Calculated properties

compound & space group & case & functional & result & measured \\
\hline
inverse tetragonal Heusler Mn$_{2}$PtSn & - & - & PBE & largest atom-resolved magnetic moment 3.38 μ_B; net magnetization 0.00 T; absolute spin polarisation at the Fermi level 0.0 %; FM stabilisation energy against the most favourable competing order -141 meV per magnetic atom & - \\
β-gallium oxide & - & - & r²SCAN+rVV10 & E$_{f}$ -2.1 eV per atom & formation enthalpy = -1089 kJ/mol (298.15 K) \\
Rb2K4Kr3Te3 & I4/mmm & - & HSE06 & calculated minimum vertical gap between the valence and conduction bands 3.10 eV & - \\
Sr2NbMoO6 & P21/c & - & r²SCAN+rVV10 & mean atomic volume 13 Å³ per atom & - \\
orthorhombic Sr$_{3}$Ag$_{13}$In$_{2}$ & Cmmm & - & r²SCAN & magnetization M 0.0 Bohr magnetons per atom & - \\
monoclinic La$_{2}$Pa$_{4}$O$_{13}$ & C2/m & - & r²SCAN & mean atomic volume 13 Å³ per atom & - \\
orthorhombic RbInSnCl$_{6}$ & Pna2$_{1}$ & - & HSEsol & calculated minimum vertical gap between the valence and conduction bands 4.07 eV; calculated E$_{g}$ (with SOC) 4.07 eV; ρ 2.93 g/cm^3; decomposition energy ΔE$_{d}$ (compound minus competing phases) 23 meV per atom & - \\
tetragonal EuBe$_{2}$Ge$_{2}$ & I4/mmm & - & r²SCAN & mean atomic volume 16 Å³ per atom & - \\
tetragonal Rb$_{3}$TlSi$_{2}$F$_{12}$ & P$\bar{4}$m2 & - & PBE & E$_{f}$ -3.0 eV per atom & - \\
AgMnF3 & I4/mcm & - & r²SCAN+U & calculated minimum vertical gap between the valence and conduction bands 1.39 eV & - \\
Cs16Lu5Al11O32 & P1 & - & HSE06 & E$_{f}$ -2.6 eV per atom & - \\
orthorhombic RbLuF$_{4}$ & Cmcm & - & HSE06 & E$_{f}$ -3.8 eV per atom & - \\
double perovskite La$_{2}$MnCrO$_{6}$ & - & - & PBE & magnetization M 0.1 Bohr magnetons per atom & - \\
rhombohedral Cs$_{2}$AgI & R$\bar{3}$m & - & PBE & mean atomic volume 60 Å³ per atom & - \\
LaIr2Ge2 & I4/mmm & - & r²SCAN & ρ 11.86 g/cm^3; decomposition energy ΔE$_{d}$ (compound minus competing phases) 10 meV per atom; E$_{coh}$ per atom 6.05 eV per atom; total DOS at the Fermi energy 0.31 per eV per atom & - \\
orthorhombic potassium plumbate & Cmc2$_{1}$ & start: r²SCAN & G₀W₀@r²SCAN & smallest direct energy gap from single-shot GW with r²SCAN orbitals and eigenvalues 3.36 eV; energy of the minimum direct gap above E$_{g}$ in r²SCAN-based G₀W₀ 0.02 eV & - \\
monoclinic Cs$_{2}$BeCrCl$_{6}$ & P2$_{1}$/m & - & r²SCAN+rVV10 & calculated minimum vertical gap between the valence and conduction bands 1.28 eV & - \\
hexagonal Be$_{4}$SiN$_{4}$ & P6$_{3}$mc & - & r²SCAN & E$_{f}$ -1.2 eV per atom & - \\
Ta4VC5 & C2/m & - & r²SCAN+rVV10 & mean atomic volume 11 Å³ per atom & - \\
RbK2RhF6 & R3 & - & r²SCAN & magnetization M 0.0 Bohr magnetons per atom & - \\
LuPaIr2 & Pmmn & - & r²SCAN & E$_{f}$ -1.0 eV per atom & - \\
monoclinic AgFe$_{3}$CrSe$_{5}$ & Cm & - & r²SCAN & mean atomic volume 22 Å³ per atom & - \\
Pt2Te3 & P21/m & - & optB86b-vdW & ρ 10.80 g/cm^3; decomposition energy ΔE$_{d}$ (compound minus competing phases) 53 meV per atom; total DOS at the Fermi energy 0.47 per eV per atom & - \\
trigonal Rb$_{3}$Lu$_{3}$Te$_{2}$S$_{4}$ & P$\bar{3}$m1 & - & PBEsol, quasi-harmonic to first order & direction-averaged linear CTE at 300 K from PBEsol 15.6 ppm/K; mean linear CTE (300–1000 K, PBEsol) 16.0 ppm/K; PBEsol Grüneisen parameter γ at 300 K 1.36 & - \\